DFT results

PBE0-D3(BJ)//ωB97X-D3(BJ) run on gas-phase dissociative electron attachment e⁻ + SiMe(vinyl) → SiMe + C2H3⁻ (remark: not checked against measurements) finished: thermochemical onset at 0 K = 3.01 eV
B2GP-PLYP-D3(BJ)//ωB97X-D3(BJ) run on gaseous TiCp(OMe)2, name: (cyclopentadienyl)dimethoxotitanium (remark: not checked against measurements; a ground state's spin is unsure; more diffuse functions might bind the anion more; the ion is at best metastable) finished: adiabatic electron affinity (EA_a) = -0.16 eV, negative-ion vertical detachment energy = -0.02 eV
ωB97M-V without VV10//ωB97X-D3(BJ) run on gaseous AsN, name: arsenic mononitride finished: net dipole moment = 3.30 D
PBEsol ΔSCF on r2SCAN+rVV10 geometries run on Ir(111) with a quarter monolayer of O adsorbed at fcc hollows in a (2×2) pattern, surface Ir atom (bonded to 9 Ir, and to I and Hf of the adsorbate; 1.2 Å below the adsorbate-free surface's top heavy atom) beside reacted HfI4 (split into HfI3 (on Ir and O) and I (on Ir)), θ = 0.98 nm⁻² (remark: its lab check passed, but had no case like this; other products may be lower) finished: Ir 4f7/2 binding energy (referenced to the Fermi level, calibrated to one measured line) = 60.44 eV, iridium 4f7/2 core-electron binding energy shift (ΔCEBE) from the same level in the substrate = -0.37 eV
ωB97M-V//ωB97X-D3(BJ) run on gas-phase dissociation Al(NEtMe)3⁻ → Al(NEtMe)2⁻ + NEtMe (remark: not checked against measurements; the ion is at best metastable) finished: energy of dissociation at 0 K = 2.41 eV
r2SCAN-D4//ωB97X-D3(BJ) run on gas-phase reaction Hf(CH3O)(MeCp)2(CH3) + HOSiH2OSiH2OH → Hf(OSiH2OSiH2OH)(MeCp)2(CH3) + CH3OH, second reactant: a molecular model of a pair of neighbouring silanols; surface modeled: silica (remark: not checked against measurements) finished: enthalpy of reaction at 298 K = -35.6 kJ mol⁻¹
PBEsol on HSE06 geometries run on β-Ga2O3 (space group C2/m), Na on Ga's site, charge -1, spin 1/2, on the Ga site with 6 O at a mean 2.00 Å, about C1 symmetry finished: N↑ − N↓ summed over all Ga atoms = -0.01 electrons, N↑ − N↓ summed over all Na atoms = 0.00 electrons, N↑ − N↓ summed over all O atoms = 1.01 electrons
rev-vdW-DF2 with spin-orbit coupling run on parallel bilayer of WS2 on MoS2 midway between AbA BcB and AbA CaC stacking, stacking read from the bottom up, capitals denote anions, lattice-matched by strain, electrostatically doped in a symmetric double-gate geometry, carrier temperature 300 K, ions clamped (remark: not checked against measurements) finished: electronic free energy with respect to AbA BcB stacking under electron doping of 3×10¹³ cm⁻² = 15.43 meV per unit cell
GGA-PBEsol run on silica (space group P3121), trigonal α-quartz lattice, (01-11)[2-1-10] shear loading, other strains unconstrained (remark: the indices depend on the axes' setting, which may be turned 180° about c from the usual one) finished: shear component of the Cauchy stress at an imposed shear strain of 21% = 8.52 GPa, shear component of the Cauchy stress at an imposed shear strain of 24.5% = 10.2 GPa, shear component of the Cauchy stress at an imposed shear strain of 28% = 11.2 GPa, shear component of the Cauchy stress at an imposed shear strain of 29.8% = 11.1 GPa, shear component of the Cauchy stress at an imposed shear strain of 31.5% = 10.7 GPa
r2SCAN+rVV10 run on amino-functionalized (001) facet of monoclinic-phase HfO2, carrying 3.8 NH2 bridges and 3.8 OH bridges per nm², surface Hf atom (bonded to 5 O and N, and to Cl of the adsorbate; 1.2 Å below the adsorbate-free surface's top heavy atom) beside reacted SiMe3Cl (split into C3H9Si (on N) and Cl (on Hf)), θ = 0.95 nm⁻² (remark: the surface is metastable, as it has a lower form; other products may be lower) finished: shortest Hf–O bond length = 1.98 Å, max. Hf-O bond distance = 2.31 Å, d(Hf–N) = 2.22 Å, distance from surface Hf to the bonded Cl atom of the adsorbate = 2.61 Å
r2SCAN on HSE06 geometries run on beta-Si3N4 (space group P63/m), interstitial Ta, charge +2, spin 3/2, about S6 symmetry finished: N↑ − N↓ summed over all N atoms = 0.54 electrons, N↑ − N↓ summed over all Si atoms = 0.24 electrons, N↑ − N↓ summed over all Ta atoms = 2.23 electrons
ωB97M-V//ωB97X-D3(BJ) run on F⁺ elimination from InFCl⁺ in vacuum to yield InCl (remark: not checked against measurements) finished: energy of dissociation at 0 K = 11.64 eV
PBE0-D3(BJ)//ωB97X-D3(BJ) run on process WOBr3(g) + e⁻ → WBr3(g) + O⁺(g) + 2e⁻ (remark: not checked against measurements) finished: thermochemical onset at 0 K = 20.71 eV
r2SCAN-D4//ωB97X-D3(BJ) run on gas-phase dissociative electron attachment e⁻ + MgEt(NH2) → Mg(NH2)⁻ + C2H5 (remark: not checked against measurements) finished: thermochemical onset at 0 K = 1.18 eV
HSE06 on r2SCAN geometries run on amorphous oxide of Ga and Zn in the atomic ratio 1:5, Zn atom (neighbours O at 1.85, 2.02 and 2.07 Å; H at 1.67 Å; nearest metal Ga at 2.75 Å; 1.67 Å from the defect) at interstitial H (charge 0; as H on metal; nearest metals Zn at 1.7 Å, Zn at 1.8 Å, Zn at 3.1 Å, Zn at 3.3 Å and Ga at 3.3 Å) (remark: a learned potential made the glass; the structure isn't a minimum in HSE06; this form is never the stable one in HSE06) finished: s-orbital spin population in the atom's PAW sphere = 0.002 electrons, np↑ − np↓ within the atomic PAW sphere = 0.022 electrons, l = 2 spin population in the atom's PAW augmentation sphere = 0.038 electrons
r2SCAN+rVV10 run on shorted PbTiO3 FeCAP (P4mm phase, (001) orientation) with SrO-terminated SrRuO3(001) on both sides, 17 cation planes thick, ending in TiO2, cubic perovskite SrRuO3 strained to fit the film, abrupt single-domain model, with Hf in place of all the outermost cations at its top interface, polarized toward the top interface (remark: not checked against measurements) finished: out-of-plane strain at the film centre with respect to bulk constrained to the same in-plane lattice = -3.2 %, bulk ⟨Δz⟩ (mean out-of-plane polar cation–anion offset) = 0.41 Å
PBEsol on r2SCAN geometries run on ditantalum nitride (space group P-31m), migration of the silicon interstitial (remark: not checked against measurements) finished: barrier to migration parallel to the (001) plane = 2.08 eV, Em (3D) = 3.03 eV, solution energy at the highest saddle point, relative to bulk Si = 6.32 eV, ΔE (true interstitial − most stable form, on a host atom's site) = 0.31 eV, migration barrier for purely interstitial diffusion, without occupying a host lattice site = 1.77 eV
rev-vdW-DF2//r2SCAN+rVV10 run on Nb(110) with 4.9×10¹⁴ Cl/cm² on its terrace, etch step *NbCl4 + *Cl → NbCl5(g) (the Nb is an adatom, and takes Cl from the terrace), 1.23 nm² supercell (remark: not checked against measurements; its electronic state is in doubt) finished: ΔE_reaction (product adsorbed, most stable form found) = 0.55 eV, ΔE_des of the volatile product from its most stable adsorbed configuration located = 5.15 eV
RPBE//r2SCAN+rVV10 run on initially bare Si(100), with buckled dimers (p(2×2)), after adsorbing 5.1 F per nm², reaction 1/2 F2(g) → F(surface), 1.18 nm² cell (remark: r2SCAN+rVV10 missed its lab check on metals) finished: mean energy of reaction for building up this coverage from zero = -4.38 eV, mean reaction energy between 3.4 nm⁻² and this coverage = -4.38 eV
HSE run on 4H-silicon carbide, silicon-site vacancy, 4H polytype, charge -2, spin 1, on the quasi-cubic site of Si, about Cs symmetry, nucleus: Si with 4 C at 1.82 to 1.90 Å, 4.89 Å from the atom with the most spin, mean of 2 alike (remark: not fully relaxed) finished: N↑ − N↓ in the atom's Voronoi cell = 0.007 electrons, s-orbital spin population in the atom's PAW sphere = -0.002 electrons, Np↑ − Np↓ in the atom's PAW sphere = -0.005 electrons, d contribution to the site's PAW-sphere spin magnetisation = 0.008 electrons
PBEsol on HSE06 geometries run on bixbyite indium oxide (space group Ia-3), native oxygen interstitial neighboring silicon on the indium site, charge +2, spin 1/2, on the In site with 6 O at a mean 2.19 Å, about C1 symmetry, nucleus: Si with 6 O at 1.73 to 1.92 Å, part of the defect, 1.87 Å from the atom with the most spin (remark: the isotropic part lacks core polarization) finished: Si-29 contact hyperfine constant = 13.9 MHz, anisotropic part b of the silicon-29 hyperfine interaction (where A∥ = a + 2b) = -0.29 MHz
DFT-LDA run on 8-formula-unit perovskite SrTiO3 cell containing 2 Y in place of Ti and 1 vacant O site, minimum-energy configuration among those sampled, fully optimized, P1 symmetry, a ≤ b ≤ c in pseudocubic notation, monodomain, clamped-cell response at 0 K (remark: the same calculation in r2SCAN+rVV10 missed its lab check; the cell is polar, so this may be a frozen ferroelectric's response; omits the quantum motion that keeps real SrTiO3 non-polar) finished: lowest eigenvalue of ε(0) = 24.5, intermediate principal value of the static permittivity tensor = 33.1, largest eigenvalue of the static dielectric tensor = 43.3
rev-vdW-DF2 run on PF2(a) → PF(a) + F(a) on the Ru(0001) facet finished: P-F bond length in the transition state (breaking bond) = 2.14 Å, imaginary frequency of the transition state (magnitude, rigid slab) = 253 cm-1, transition-state net Bader charge of the adsorbate = -0.48 e, ZPE correction to Ea,fwd = -0.04 eV
CCSD(T)//ωB97X-D3(BJ) run on process IrO2Br(g) + e⁻ → IrO2(g) + Br⁺(g) + 2e⁻ (remark: not checked against measurements; some of this molecule's thresholds have a large triples correction) finished: thermochemical onset at 0 K = 14.66 eV